| Compound | Symmetry | Theory | Bulk modulus [GPa] |
|---|---|---|---|
| NaMnW2O8 | P-1 | DFT-r2SCAN | 94 |